Calculated properties

r2SCAN meta-GGA run on SnSSe [Cc], uniaxially strained by +1.6% along [010] finished: a-axis lattice constant = 8.519 Å, b-axis lattice constant = 8.668 Å, unit cell dimension c = 6.507 Å, density = 4.104 g/cc, avg. NN distance rNN = 2.457 Å, minimum first-shell coordination distance d_min of Se = 2.539 Å
DFT (PBEsol) run on Mg6Sb3As [R-3m], at p = 3 GPa (remark: doubtful: the gap is so narrow that the bands may be crossed or inverted) finished: calculated band gap Eg = 0.11 eV
HSE03 run on double perovskite Ba2CoMoO6, at p = 5 GPa finished: net magnetic moment μ = 0.30 μ_B/atom
PET-OMAD-S (machine-learned potential) run on HgZn3S4 [Pm] finished: lowest zone-centre optic mode frequency (negative when imaginary) = 31.76 1/cm
PET-OMat-S+D3(BJ) (machine-learned potential) run on Mo2SSe3 [P-3m1], ordering with P-3m1 symmetry, 5% of pairs unlike finished: formation energy = -0.76 eV atom⁻¹
r2SCAN meta-GGA run on Si5C4Ge [I-4m2], uniaxially strained by +1.5% along [001] finished: density of states within about 0.2 eV of the Fermi energy = 0.142 states/eV per atom, E_strained − E_unstrained = 2.367 meV/atom, uniaxial normal stress (compression negative) = 4.352 GPa
PET-OMat-S (machine-learned potential) run on Ba2Pd4PGe3 [P4mm] (remark: without LO-TO splitting) finished: highest optical phonon frequency at Γ = 252 1/cm
GFN1-xTB (tight binding) run on GeSi2N4 [P21/m], (001) in-plane biaxial strain of +3%, no out-of-plane cell relaxation finished: hole effective mass (harmonic mean over directions) = 2.125 m0, E_strained − E_unstrained = 24.64 meV/atom, mean in-plane stress σ∥ (positive = tensile) = 10.45 GPa
DFT (PBE) run on Ni [I4/mmm] finished: a-axis lattice constant = 2.488 Å, unit cell dimension c = 3.500 Å, density = 8.997 g/cc, avg. NN distance rNN = 2.482 Å [experimental value: Ni (cubic, Fm-3m): density 8.9 g/cm³ (293 K)]
EAM (force field) run on NiCuAl5 [R3m] finished: G_VRH = 31.25 GPa, E_Hill = 83.05 GPa, elastic modulus C11 = 144.9 GPa, elastic modulus C12 = 69.97 GPa, elastic modulus C13 = 55.63 GPa, elastic modulus C33 = 96.85 GPa
r2SCAN meta-GGA run on AlP3N4 [Imm2] (remark: doubtful: it includes the strain energy of another functional's geometry) finished: formation energy = 0.04 eV atom⁻¹
MS2 run on Ca2MgCdN2I2 [Cmm2] finished: electron effective mass m* = 0.27 m0
mBJ run on corundum-type In2O3 [R-3c] finished: electron effective mass m* = 0.28 m0 [experimental value: In2O3 (cubic, Ia-3): electron mass 0.3 m_e]
r2SCAN meta-GGA run on In3Al3AsSb5 [Pmm2], +2% biaxial strain in the (001) plane finished: maximum first-shell bond length around antimony = 2.825 Å, out-of-plane strain ε⊥ for the (001) orientation = -2.076 %
AM05 run on Pd [Fm-3m], -3% biaxial strain in the (001) plane finished: calculated band gap Eg = 0.00 eV [experimental value: unstrained Pd (Fm-3m): band gap 0 eV (a metal, no gap)]
r2SCAN meta-GGA run on ZrTi3Si2Ge2 [Pm], under biaxial strain of -1% in the (001) plane finished: V/N = 15.9 Å³ per atom